Computed values

crystal	space group	case	method	remark	result	lab value
antifluorite sodium telluride	-	neutral Li interstitial, 24-atom supercell	PBEsol	-	maximum displacement of a host atom from its unrelaxed position 2.923 Å	-
tungsten trioxide	P-42<sub>1</sub>m	F replacing O (next to 1 W), x_F = 4.17%	r²SCAN	-	calculated largest energy gap near the Fermi level 1.032 eV; calculated electronic gap between occupied and empty levels 0.000 eV	undoped WO3 (P21/c): band gap = 2.6 eV (bulk)
Hg1 Pb1 Pt10 Si2	Pmmm	neutral vacant Si site, 28-atom supercell	LDA	-	DOS within ~0.4 eV of E<sub>F</sub> 0.631 states/eV per atom	-
Ge1 O8 Si1 Zr2	C2	neutral vacant O site (next to 1 Si), 24-atom host supercell, chemical potentials taken from the elemental phases	SevenNet-0+D3(BJ) (machine-learned potential)	-	ΔE<sub>f</sub> 6.35 eV	-
Ni1 Pd5	P-3m1	-	r²SCAN	-	DOS within ~0.4 eV of E<sub>F</sub> 1.029 states/eV per atom; DOS spin polarization near E<sub>F</sub> -42.19 %; largest local spin magnetic moment μ<sub>spin</sub> 1.154 μ_B	-
Se4 Sn1 Zr1	C2/m	-	r2SCAN+rVV10	-	DOS within ~0.2 eV of E<sub>F</sub> 0.181 states/eV per atom	-
SnSi3Ge4	P-43m	-	r²SCAN	-	cell parameter a 5.686 Å	-
In1 N5 Sc4	I4/m	-	rev-vdW-DF2	-	electron band mass 0.56 mₑ	-
α-sodium disulfide	-	(10-10) surface plane, t<sub>film</sub> = 4.4 Å	PBE0@PBE	-	calculated lowest direct band-gap energy E<sub>dir</sub> 3.076 eV	-
C1 N3 Nb2 Ti2	I4/mmm	P replacing N (next to 2 Nb and 4 Ti), substitution level 1/12	PBE	-	DOS within ~0.4 eV of E<sub>F</sub> 0.419 states/eV per atom	-
Ga6 Ti1 W1	C2/m	(010) surface plane, t<sub>film</sub> = 9.5 Å	PBE	-	workfunction 4.37 eV	-
Ag1 Cr2 In1 O8	I-4	neutral H interstitial, 24-atom host supercell, chemical potentials taken from the elemental phases	revPBE	doubtful: it includes the strain energy of another functional's geometry	ΔE<sub>f</sub> -0.35 eV	-